Calculated properties

a-InGaZnO<sub>4</sub> (low density, 5.53 g/cc), O atom (neighbours Ga at 1.87 Å (which has 3 O), Ga at 1.89 Å (4 O), In at 2.06 Å (6 O); 2.97 Å from the defect) at an O vacancy (charge +1; the missing O was bonded to 3 In and 1 Ga; nearest metals Ga at 1.8 Å, In at 2.3 Å, In at 2.5 Å, In at 2.7 Å and Ga at 3.3 Å)
functional: LAK on r²SCAN geometries
remark: not checked against measurements; a learned potential made the glass; this form is never the stable one in HSE06
A<sub>iso</sub>(¹⁷O): -34.6 MHz
principal ¹⁷O HFCC (smallest in magnitude): -24.4 MHz
principal ¹⁷O hyperfine coupling constant of intermediate magnitude: -24.8 MHz
principal ¹⁷O hyperfine coupling constant of largest magnitude: -54.7 MHz

the gas-phase reaction [In(iPr)3]2 → 2 In(iPr)3
functional: PBE0-D3(BJ)
remark: the dimer is a loose pair
enthalpy change of dissociation at 298 K: 43.7 kJ/mol
reaction entropy change at 298 K, 1 bar: 251 J/(mol K)

the gas-phase dissociative electron attachment e⁻ + SO2Cl → SOCl⁻ + O
functional: ωB97M-V//ωB97X-D3(BJ)
remark: not checked against measurements; a ground state's spin is unsure
0 K thermochemical threshold energy: 1.76 eV

the gas-phase dissociative electron attachment e⁻ + Pt(OH) → Pt + OH⁻
functional: r²SCAN-D4//ωB97X-D3(BJ)
remark: not checked against measurements; a ground state's spin is unsure
0 K thermochemical threshold energy: 1.70 eV

NiSi (space group Pnma), P<sub>i</sub> center, most stable site, P takes a site of Ni and pushes that atom out, P next to 3 Ni and 4 Si, host Ni displaced off the lattice sites
functional: r2SCAN
q<sub>Bader</sub>(P): -1.30 e
P Bader volume: 16.7 Å3

α-cristobalite SiO2(101) with 4.9 single silanols per nm², O atom (in C2H8HfInO3; bonded to H and Hf; accepting an H bond from O) of the adsorbed product of the step Hf-O-H* + InMe3 → Hf-O-InMe2* + CH4 (earlier: HfCl4 binds at O-H and loses Cl as HCl, then H2O replaces the grafted group's Cl with OH, releasing HCl (three times)), coverage 0.61 per nm²
functional: r²SCAN ΔSCF on r²SCAN+rVV10 geometries
remark: its lab check passed, but had no case like this; the product may have lower forms
O 1s core-level binding energy (CLBE, from the surface's pre-adsorption vacuum level, aligned to one measured peak): 537.68 eV
ΔBE(O 1s) vs. the substrate peak: -0.29 eV
initial-state contribution to the O 1s core-level shift relative to the substrate peak: -0.24 eV
ΔBE_final(O 1s) vs. substrate peak: -0.05 eV

reaction in water from reactants Si(NH<sub>2</sub>)<sub>2</sub>(NHSiH<sub>3</sub>)<sub>2</sub> and H<sub>3</sub>PO<sub>4</sub> to products NH<sub>3</sub> and Si(NH<sub>2</sub>)(NHSiH<sub>3</sub>)<sub>2</sub>(OP(O)(OH)<sub>2</sub>), in pure water, 1 M undissociated molecules, continuum solvation only
functional: ωB97M-V/C-PCM//B3LYP-D4
remark: checked against only a few measurements
Gibbs free energy of reaction at 25 °C: -63.2 kJ/mol

gas-phase reaction TiH(NMe2)3 → Ti(NMe2)3 + H
functional: r²SCAN-D4//PBE0-D3(BJ)
remark: not checked against measurements
BDE at 298 K: 290.7 kJ/mol

electron ionization of gaseous CdBr with loss of a neutral bromine atom to leave Cd⁺ + 2e⁻
functional: PBE0-D3(BJ)//ωB97X-D3(BJ)
remark: not checked against measurements
0 K thermochemical threshold energy: 10.37 eV

hydroxylated monoclinic ZrO2(-111), with 4.5 bridging OH per nm², tetrakis(dimethylamido)zirconium adsorbed on a full inhibitor layer of bis(dimethylamino)dimethylsilane (bound by SiMe2(NMe2)2 + H* → SiC4H12N* + C2H7N; 2.3 per nm²), 1.33 nm² cell
functional: HSE06-D3(BJ)//r²SCAN+rVV10
remark: not checked against measurements; the reference layer relaxed to a lower form
ΔE<sub>ads</sub> for the molecularly adsorbed state (negative = stable): -0.70 eV

bare (110) face of tungsten, reaction MoCl5 → MoCl5* (between the inhibitors) at a full inhibitor layer of 1-hexene (bound by BuCHCH2 → C6H11* + ½ H2; 3.4 per nm²), 1.48 nm² surface unit cell, gas-phase pressure of 10 Pa
functional: transition-state theory on r²SCAN+rVV10
remark: not checked against measurements; from a constrained structure, not a true saddle; the adsorbed precursor is ionized, so this holds only at about one per cell; the inhibitors move aside, over an unknown barrier; the top may be a constrained point on the way into the layer; with estimated vibrations
log₁₀ of the Arrhenius prefactor for the surface reaction starting from the adsorbed state, in s⁻¹, at 400 °C: 12.2
log10 of the first-order rate constant for reaction of the adsorbed species, in s⁻¹, at 400 °C: 6.4

amorphous In-Ga-Zn oxide (In:Ga:Zn = 4:2:3), O vacancy (charge +1; the missing O was bonded to 2 In and 2 Zn; nearest metals In at 2.0 Å, Zn at 2.2 Å, Zn at 2.6 Å, In at 3.2 Å and In at 3.5 Å)
functional: LAK on r²SCAN geometries
remark: not checked against measurements; a learned potential made the glass; it may ionize in a larger cell; this form is never the stable one in HSE06
rms width of the whole ESR spectrum from In, Ga and H hyperfine coupling: 409.7 mT
rms width of the whole ESR spectrum from In, Ga and H hyperfine coupling with the dominant nucleus omitted: 53.6 mT
spin participation ratio (as a fraction of a cell of about 170 atoms): 0.070